First-principles data

MgZr₆Sn in P6̄m2, neutral Zr vacancy (site 2 of 2), cell size N_atoms = 24 / DFT-LDA / density of states within about 0.4 eV of the Fermi energy: 1.036 states/eV per atom
Ta2NbRu2Cu in P4mm / HSE12s / calculated E_gap: 0.00 eV
CoCu4Al5 in C2/m, (100) surface, 20.0 Å film / HSE06 hybrid DFT / density of states within about 0.2 eV of the Fermi energy: 0.288 states/eV per atom
Ta₂NbMoB₄ in Amm2, neutral B vacancy (site 2 of 3), 24-atom cell, μ_i = μ_i(pure element) / SevenNet-l3i5 (machine-learned potential) / defect formation enthalpy ΔH_f: 1.60 eV
Ag₄Cu₃ in I4mm, (100) face, film thickness 5.6 Å / EAM (force field) (remark: doubtful: the cells may differ in a second way, such as a distortion that only some of them made, so their differences needn't come from the stated change) / surface energy per unit area: 1.06 J m⁻²
Sc3In3AlN7 in R3m, Ti substituting for Sc (site 1 of 3), 1 in 9 / HSE06 hybrid DFT / calculated largest spacing between adjacent energy levels near the Fermi level: 1.635 eV / calculated energy separation between the highest filled and lowest empty states: 0.000 eV
Cs2MgI4 in I4/mmm / r2SCAN meta-GGA / second-order elastic constant C44: 2.64 GPa / Poisson's ratio ν_H in the Hill approximation: 0.318 / longitudinal wave speed c_L in a polycrystal: 2.245 km/s / transverse wave speed c_T in a polycrystalline solid: 1.159 km/s / Θ_D (elastic): 107.2 K
Hf4Ir3Cu in I4/mmm / DFT (PBEsol) / formation energy per atom: -0.72 eV/atom
Ag₂SbF₈ in C2/m / PBEsol+D3(BJ) (remark: doubtful: it includes the strain energy of another functional's geometry) / formation energy per atom: -1.67 eV/atom
LaRu₂Si₂N in I4/mmm, substitutional Ge on the Si site, doped with 25% germanium / SCAN+rVV10 / density of states within about 0.4 eV of the Fermi energy: 0.359 states/eV per atom
Co₂Ag₂Cu, (001) thin film, ~11 Å thick, indexed on the ordered crystal's axes, outermost Ag replaced by In / HSE06 hybrid DFT / calculated E_gap: 0.00 eV
Ta₂VMoC₂ in P3m1, substitutional Zr on the vanadium site, 1 in every 4 substituted / r2SCAN meta-GGA (remark: doubtful: the average over energy may be far from the value at the Fermi level itself, and can even change the other way) / density of states within about 0.4 eV of the Fermi energy: 0.397 states/eV per atom
CdSnSCl₂ in Cmcm, substitutional Se on the Cl site, 1 in every 12 substituted / mBEEF / total spin moment per cell: 0.998 μ_B / maximum local spin moment: 0.216 μ_B
BaTiO₃ in C2/c, (001) face, film thickness 5.9 Å / TM (remark: doubtful: it includes the strain energy of another functional's geometry) / surface energy per unit area: 0.61 J m⁻²
ordered Ba₁.₅Sr₀.₅Si₃ in Amm2 / GAM / density of states within about 0.4 eV of the Fermi energy: 0.506 states/eV per atom
Mg₃ScPt₁₂ in P4/mmm, neutral Pt vacancy (site 3 of 5), 32-atom cell, μ_i = μ_i(pure element) / HSE06 hybrid DFT (remark: doubtful: it includes the strain energy of another functional's geometry) / defect formation enthalpy ΔH_f: 2.09 eV
Hf2TaSi2, (100) film, about 14 Å thick (on the ordered crystal's own axes), with Nb for the outermost Hf / rev-vdW-DF2 / calculated E_gap: 0.00 eV
RhAuCuZn in F-43m, (110) surface, 8.5 Å film / r2SCAN meta-GGA / surface energy per unit area: 1.52 J m⁻²
MgZr₂Ti in P4/mmm, neutral Ti self-interstitial, 36-atom cell, μ_i = μ_i(pure element) / DFT (PBEsol) / defect formation enthalpy ΔH_f: 2.09 eV
ordered Zn₀.₅Hg₀.₅Te₀.₁₂₅S₀.₁₂₅Se₀.₇₅ in Pm / HSE06 hybrid DFT / formation energy per atom: -0.54 eV/atom
Nb₃Al₈ in C2/m, (100) face, film thickness 9.2 Å / vdW-DF2 (remark: doubtful: it includes the strain energy of another functional's geometry) / surface energy per unit area: 1.62 J m⁻²
ZrTi3N4 in Pmmm / DFT (PBEsol) / density of states within about 0.4 eV of the Fermi energy: 0.402 states/eV per atom
AgCuNiSn in R3̄m, neutral Sn vacancy (next to 6 Cu and 2 Ni), cell size N_atoms = 32 / DFT-LDA / density of states within about 0.4 eV of the Fermi energy: 0.421 states/eV per atom
Nb3Au2 in I4/mmm / HSEsol / density of states within about 0.4 eV of the Fermi energy: 0.492 states/eV per atom